DFT results

* 4H-SiC (P63mc), Sc on Si's site next to a vacancy of C, 4H polytype, charge -2, spin 1/2, on the hexagonal site of C and the quasi-cubic site of Si, about Cs symmetry, nucleus: Si with 4 C at 1.87 to 1.89 Å, 5.83 Å from the atom with the most spin, mean of 2 alike: HSE06 (remark: rough, as it's sensitive to the k-mesh; the isotropic part lacks core polarization) ²⁹Si principal hyperfine coupling constant (smallest in magnitude) -9.14 MHz, ²⁹Si hyperfine parameter A2 (principal values ordered by magnitude) -9.23 MHz, ²⁹Si A-tensor eigenvalue of greatest magnitude -10.3 MHz
* cubic gallium arsenide, complex of C at the As position and Sn at the Ga position, in its lowest form at each charge: HSE06 V_rel (q = 0) -17.6 Å^3, slope of the defect formation energy versus biaxial strain in the (001) plane (tensile positive) for charge state 0 91 meV/%, minimum ∂E_form/∂ε over orientations, uniaxial tension along [110] with lateral relaxation, charge state 0 42 meV/%, strain derivative of the defect formation energy for uniaxial stress along [110] (tensile strain positive), charge state 0, maximum over defect orientations 48 meV/%
* amorphous In-Ga-Zn oxide (In:Ga:Zn = 1:2:1), Ga atom (bonded to 4 O; 3.55 Å from the defect) at an O vacancy (charge 0; the missing O was bonded to 1 In, 1 Ga and 1 Zn; nearest metals Ga at 1.7 Å, Zn at 1.7 Å, In at 2.9 Å, Ga at 3.1 Å and Ga at 3.2 Å): HSE06 on r2SCAN geometries (remark: such values missed their lab check; a learned potential made the glass; includes a lasting rearrangement of the glass) gallium-71 quadrupolar coupling C_Q 10.2 MHz
* Ga-Zn-O in the amorphous phase (Ga:Zn at. ratio 1:2), O atom (bonded to 1 Ga and 3 Zn at 1.92 to 2.09 Å), defect-free, quenched sample 3: r2SCAN with semicore states (remark: such values missed their lab check; a learned potential made the glass) ¹⁷O quadrupolar coupling constant C_Q -3.68 MHz
* CdI2-type hafnium disulfide, Ti at the Hf position: DD-RSH-CAM (remark: less sure for a partly filled d or f shell; this method missed its lab check) E(-1/0) - E_VBM 1.39 eV, E_CBM - E(-1/0) 0.68 eV
* amorphous In-Ga-Zn-O (In:Ga:Zn = 2:3:1), Ga atom (neighbours O at 1.85, 1.87, 2.11 and 2.16 Å; H at 1.60 Å; nearest metal Ga at 3.30 Å; 1.6 Å from the defect) at an O vacancy holding one H (charge +1; as H on metal; the missing O was bonded to 2 In and 2 Ga; nearest metals Ga at 1.9 Å, Ga at 2.4 Å, In at 2.4 Å, In at 2.8 Å and In at 3.4 Å): LAK ΔSCF on r2SCAN geometries (remark: not checked against measurements; a learned potential made the glass; without the cell's charged background, about 0.2 eV higher per unit of positive charge) Ga 2p core-level binding energy shift relative to the Ga average in the defect-free film 0.19 eV
* one silver atom incorporated on the titanium sublattice of Ti₅Si₃ at 1.1 Å below the Si/Ti-terminated (0001) face: BEEF-vdW on rescaled rev-vdW-DF2 geometries (remark: the same calculation in rev-vdW-DF2 missed its lab check on pure metals) Ag_Ti defect formation energy with chemical potentials from solid Ag and solid Ti 2.28 eV, segregation energy E_seg with respect to the same type of site at a depth of 3.8 Å (negative if this site is favoured) -0.06 eV
* substitutional Zn at a top-layer Al site of the Al-terminated NiAl(100) surface: RPBE on rescaled rev-vdW-DF2 geometries (remark: the same calculation in rev-vdW-DF2 missed its lab check on pure metals; the clean slab may be magnetic) Zn_Al defect formation energy with chemical potentials from solid Zn and solid Al 0.03 eV
* (101) surface of α-cristobalite SiO₂ with 4.9 Q³ silanols/nm², band of the Si-O stretch of OH bonded to Si (mixed with the motion of the slab's own bonds; the lower in wavenumber of 2 such; one mode per cell) at the reacting site before the step O-HfCl3* + HCOOH → O-HfCl2(O2CH)* + HCl (earlier: HfCl4 binds at O-H and loses Cl as HCl), 1.6 nm² cell: PBEsol average interatomic distance in the bonds that stretch 1.643 angstrom
* H-terminated Si(110) (initially one H per surface Si) with 9.6 H atoms per nm² replaced by F, recoil ejection of SiF from the surface, kick along the outward normal to the group SiF as a whole, which has 3 Si-Si bonds to the surface and whose Si lies 1.34 Å below the highest atom, 1.25 nm² cell at 0 K: r2SCAN molecular dynamics (remark: not checked against measurements) outward E_kin of SiF after escape (estimate for 8.71 eV recoil) 0.08 eV, outward E_kin of SiF after escape (estimate for 9.189 eV recoil) 0.72 eV
* MgO (Fm-3m), interstitial Zn, neutral: PBEsol (partly with r2SCAN force constants) + T-matrix and Boltzmann transport (remark: the same calculation in r2SCAN missed its lab check) critical defect concentration for a 10% drop in κL at room temperature 9.7e+18 cm⁻³, critical defect concentration for a 50% drop in κL at room temperature 1.3e+20 cm⁻³
* clean (110)-oriented aluminum surface, recoil ejection of Al from the surface, kick along the outward normal to the Al atom, which has 11 Al-Al bonds to the surface and lies 1.28 Å below the highest atom, 0.90 nm² cell at 0 K, one trajectory after a recoil of 5.462 eV: r2SCAN molecular dynamics potential energy change at 8.59 fs 0.40 eV, potential energy change at 17.82 fs 0.92 eV, potential energy change at 25.88 fs 0.95 eV, potential energy change at 35.66 fs 0.93 eV, potential energy change at 43.9 fs 1.20 eV, potential energy change at 54.2 fs 1.74 eV